- 2H-AgAlO₂, at 600 K: r2SCAN meta-GGA 100 × F_cubic/F_harmonic at classical thermal displacements 21, four-phonon share of heat-carrying phonon scattering in per cent 17, 100 × κC/(κP + κC) 2
- xieite (FeCr₂O₄): r²SCAN+U magnetization M 0.00 Bohr magnetons per atom [expt.: FeCr2O4 (spinel, Fd-3m): saturation moment per atom 0.12 μB (4 K)]
- AgTaS₃ [Cmcm, No. 63]: HSE06 + SOC relaxation-time-normalized electrical conductivity of the undoped crystal parallel to the c axis at 300 K 0.00072 ×10¹⁸ per Ω m s, relaxation-time-normalized electrical conductivity of the undoped crystal parallel to the c axis at 600 K 0.10 ×10¹⁸ per Ω m s, relaxation-time-normalized electrical conductivity of the undoped crystal parallel to the c axis at 900 K 0.67 ×10¹⁸ per Ω m s
- PtCrTaO₆ [P4₂nm, No. 102]: PBEsol+U (remark: signs depend on the cell's orientation) piezoelectric stress constant (e15) -0.07 C m⁻², piezoelectric stress constant (e31) -0.20 C m⁻², piezoelectric stress constant (e33) -0.60 C m⁻²